Computed values

transfer of Ta4F20 from the crystal to the gas phase, molecular crystal, space group C2/m, 1 formula unit per primitive cell
functional: r2SCAN-D4//rev-vdW-DF2
remark: the same calculation in rev-vdW-DF2 missed its lab check on differences between like compounds
magnitude of the static lattice energy (vibrations neglected): 129.8 kJ/mol
molar sublimation enthalpy Δ_subH_m(298 K): 124.9 kJ/mol
D4 dispersion contribution to the static sublimation energy: 52.2 kJ/mol

solid Al2(tBu)4(N2H4)(N2H2), molecular crystal, space group C2/c, 2 formula units per primitive cell
functional: r2SCAN+rVV10//rev-vdW-DF2
remark: the same calculation in rev-vdW-DF2 missed its lab check on differences between like compounds
magnitude of the static lattice energy (vibrations neglected): 205.6 kJ/mol
enthalpy of sublimation at 298 K, estimated as the static sublimation energy minus 2RT: 200.6 kJ/mol